First-principles data

1. CuBC4N4 (P-43m): an optimally tuned hybrid (PBE-based, with a spin-orbit correction) theoretical difference between the minimum direct gap and the fundamental gap with the optimally tuned hybrid functional 0.14 eV
2. MgTiN2 (R-3m): an optimally tuned hybrid (PBE-based) theoretical difference between the minimum direct gap and the fundamental gap with the optimally tuned hybrid functional 1.22 eV, optimally tuned α_SR 14.9 %, spread of the Wannier function used for tuning 1.79 Å²
3. BeCdSe2 (Pna21): an optimally tuned hybrid (PBE-based, with a spin-orbit correction) theoretical difference between the minimum direct gap and the fundamental gap with the optimally tuned hybrid functional 0.00 eV
4. GaMgAgSe3 (Cc): an optimally tuned hybrid (PBE-based, with a spin-orbit correction) theoretical difference between the minimum direct gap and the fundamental gap with the optimally tuned hybrid functional 0.00 eV
5. ordered Mg0.8Hg0.2S (R3m): an optimally tuned hybrid (PBE-based, with a spin-orbit correction) theoretical difference between the minimum direct gap and the fundamental gap with the optimally tuned hybrid functional 0.00 eV
6. delafossite AlAgO2 (R-3m): an optimally tuned hybrid (PBE-based, with a spin-orbit correction) theoretical difference between the minimum direct gap and the fundamental gap with the optimally tuned hybrid functional 1.31 eV
7. GaAg2BSe4 (I-4): an optimally tuned hybrid (PBE-based, with a spin-orbit correction) theoretical difference between the minimum direct gap and the fundamental gap with the optimally tuned hybrid functional 0.01 eV
8. Cs2GeTe4 (Pnma): an optimally tuned hybrid (PBE-based, with a spin-orbit correction) theoretical difference between the minimum direct gap and the fundamental gap with the optimally tuned hybrid functional 0.04 eV
9. HgAgSF (Pmma): an optimally tuned hybrid (PBE-based, with a spin-orbit correction) theoretical difference between the minimum direct gap and the fundamental gap with the optimally tuned hybrid functional 0.00 eV
10. Lu2CaO4 (Pnma): an optimally tuned hybrid (PBE-based, with a spin-orbit correction) theoretical difference between the minimum direct gap and the fundamental gap with the optimally tuned hybrid functional 0.00 eV
11. AlMgLiF6 (P321): an optimally tuned hybrid (PBE-based) theoretical difference between the minimum direct gap and the fundamental gap with the optimally tuned hybrid functional 0.00 eV, optimally tuned α_SR 48.0 %, spread of the Wannier function used for tuning 0.53 Å²
12. CaScO4B (Pnma): an optimally tuned hybrid (PBE-based) theoretical difference between the minimum direct gap and the fundamental gap with the optimally tuned hybrid functional 0.00 eV, optimally tuned α_SR 27.5 %, spread of the Wannier function used for tuning 1.10 Å²
13. GaMg2SbO6 (R3): an optimally tuned hybrid (PBE-based, with a spin-orbit correction) theoretical difference between the minimum direct gap and the fundamental gap with the optimally tuned hybrid functional 0.18 eV
14. AlCd2AgSe4 (I-42m): an optimally tuned hybrid (PBE-based, with a spin-orbit correction) theoretical difference between the minimum direct gap and the fundamental gap with the optimally tuned hybrid functional 0.00 eV
15. Ruddlesden-Popper TiSr2O4: an optimally tuned hybrid (PBE-based, with a spin-orbit correction) theoretical difference between the minimum direct gap and the fundamental gap with the optimally tuned hybrid functional 0.15 eV
16. Ag2CdSiTe4 (I-4): an optimally tuned hybrid (PBE-based, with a spin-orbit correction) theoretical difference between the minimum direct gap and the fundamental gap with the optimally tuned hybrid functional 0.00 eV
17. BeY2O4 (Pnma): an optimally tuned hybrid (PBE-based, with a spin-orbit correction) theoretical difference between the minimum direct gap and the fundamental gap with the optimally tuned hybrid functional 0.00 eV
18. ordered Hg0.25Cd0.75Se (P-43m): an optimally tuned hybrid (PBE-based, with a spin-orbit correction) theoretical difference between the minimum direct gap and the fundamental gap with the optimally tuned hybrid functional 0.00 eV
19. Cu2AlBS4 (I-4): an optimally tuned hybrid (PBE-based, with a spin-orbit correction) theoretical difference between the minimum direct gap and the fundamental gap with the optimally tuned hybrid functional 0.00 eV
20. Ga2Mg2Te2Se3 (P-3m1): an optimally tuned hybrid (PBE-based, with a spin-orbit correction) theoretical difference between the minimum direct gap and the fundamental gap with the optimally tuned hybrid functional 0.43 eV
21. AlCdAgTe3 (Cm): an optimally tuned hybrid (PBE-based, with a spin-orbit correction) theoretical difference between the minimum direct gap and the fundamental gap with the optimally tuned hybrid functional 0.00 eV
22. Ag2S (Cmcm): an optimally tuned hybrid (PBE-based, with a spin-orbit correction) theoretical difference between the minimum direct gap and the fundamental gap with the optimally tuned hybrid functional 0.41 eV
23. Ba2Mg2CuP3 (P63/mmc): an optimally tuned hybrid (PBE-based, with a spin-orbit correction) theoretical difference between the minimum direct gap and the fundamental gap with the optimally tuned hybrid functional 0.58 eV
24. MgSHCl (P63mc): an optimally tuned hybrid (PBE-based) theoretical difference between the minimum direct gap and the fundamental gap with the optimally tuned hybrid functional 0.00 eV, optimally tuned α_SR 44.2 %, spread of the Wannier function used for tuning 1.90 Å²